Simulation summary

PBEsol predicts that a (10-10) film of Ca2MgIn6 (about 11 Å thick (on the ordered crystal's own axes), with Tl for the outermost In) has an electronic density of states near the Fermi level (within about 0.2 eV) of 0.422 states/eV per atom.
MVS gives a RhSbZn(110) slab in F-43m, no. 216 (film 4.3 angstroms in thickness) (remark: doubtful) an electronic density of states near the Fermi level (within about 0.2 eV) of 0.682 states/eV per atom.
r2SCAN gives an iron tetranitride(110) slab in P-1, no. 2 (film 5.3 angstroms in thickness) an electronic density of states near the Fermi level (within about 0.2 eV) of 0.287 states/eV per atom, a spin polarization near EF of 6.71 % and a maximum site-projected spin moment of 2.920 μ_B.
r2SCAN predicts that an In2NTi2(11-20) slab in R-3m, no. 166 (film 7.8 angstroms in thickness) has an electronic density of states near the Fermi level (within about 0.2 eV) of 0.687 states/eV per atom.
HSE06 predicts that a GeLaRh(001) slab in C2/m, no. 12 (film 15.6 angstroms in thickness) has an electronic density of states near the Fermi level (within about 0.2 eV) of 0.385 states/eV per atom.
r2SCAN gives a (110) surface slab of AgCuHfIn (≈14 Å thick, Ag → Pd substitution at the outermost Ag sites) an electronic density of states near the Fermi level (within about 0.2 eV) of 0.391 states/eV per atom.
LDA+SOC gives a (001) film of Ta2W3 (about 8 Å thick ({100} on the underlying cubic axes), with Nb for the outermost W) an electronic density of states near the Fermi level (within about 0.2 eV) of 1.137 states/eV per atom.
v2-sregTM gives a NNi2Ti6(100) slab in C2/m, no. 12 (film 20.1 angstroms in thickness) an electronic density of states near the Fermi level (within about 0.2 eV) of 1.038 states/eV per atom.
r2SCAN+SOC predicts that an Ag2AlLa8(010) slab in C2/m, no. 12 (film 7.7 angstroms in thickness) (remark: doubtful: the cells may differ in a second way, such as a distortion that only some of them made, so their differences needn't come from the stated change) has an electronic density of states near the Fermi level (within about 0.2 eV) of 1.304 states/eV per atom.
PBEsol predicts that an Al3PtTi2(10-10) slab in P6_3/mmc, no. 194 (film 13.4 angstroms in thickness) has an electronic density of states near the Fermi level (within about 0.2 eV) of 0.990 states/eV per atom, a spin polarization near EF of -6.58 % and a maximum site-projected spin moment of 0.375 μ_B.
r2SCAN predicts that the (101) surface of Y5CuGa4 in P4/mmm (13.7 Å film) has an electronic density of states near the Fermi level (within about 0.2 eV) of 0.641 states/eV per atom.
PBEsol gives CN2Nb3 in P-62m, no. 189 an electronic density of states near the Fermi level (within about 0.2 eV) of 0.425 states/eV per atom, a G_VRH of 198.0 GPa, a Hill-averaged Young's modulus of 492.7 GPa, a C11 of 558.5 GPa, a C12 of 216.5 GPa and a C13 of 135.1 GPa.